HSE06 on r2SCAN geometries predicts that the recoil ejection of Cl from the surface of α-quartz SiO2(0001) with 9.7 geminal silanols per nm², then modified (OH replaced by Cl: 0.7 per nm²) (Cl knocked outward at 0° to the surface normal, no atom higher, 1 Cl-Si bond to the substrate, 1.44 nm² supercell at 0 K) (remark: not checked against measurements) has an energy cost of removing a neutral chlorine atom with all atomic positions fixed of 5.04 eV.
r²SCAN gives an O atom (bonded to 3 Ga; 2.70 Å from the defect) at an O vacancy holding one H (charge +1; as H on metal; the missing O was bonded to 1 In, 2 Ga and 1 Zn; nearest metals Ga at 1.9 Å, Zn at 2.1 Å, In at 2.3 Å, Ga at 2.5 Å and Ga at 2.9 Å) in amorphous InGaZnO4 (a-InGaZnO4) (remark: not checked against measurements; a learned potential made the glass; without the cell's charged background, about 0.2 eV higher per unit of positive charge; with the core hole its sign may differ) an initial-state oxygen 1s core-electron binding energy minus its mean value in the film without defects of 0.27 eV and an initial-state oxygen 1s core-electron binding energy minus that of the same atom without the defect of 0.33 eV.
transition-state theory on rev-vdW-DF2//r2SCAN+rVV10 predicts that the reaction Ru(tmm)(CO)3 → Ru(tmm)(CO)2* + CO* (Ru(tmm)(CO)3 = tricarbonyl(trimethylenemethane)ruthenium) at a full inhibitor layer of 1,2,4-triazole (bound by triazole → C2H3N3*; 3.8 per nm²) on clean Ru(0001) surface (lateral cell area 1.57 nm², under 10 Pa of gas) (remark: not checked against measurements; an unconfirmed saddle; the inhibitors move aside, over an unknown barrier; the product can fall back, so it assumes a further step that takes 1 s; with estimated vibrations) has a log10 of the net turnover frequency in s⁻¹ at 150 °C, neglecting competing reactions of -6.6, a log10 of the net turnover frequency in s⁻¹ at 250 °C, neglecting competing reactions of -5.8 and a log10 of the net turnover frequency in s⁻¹ at 350 °C, neglecting competing reactions of -6.8.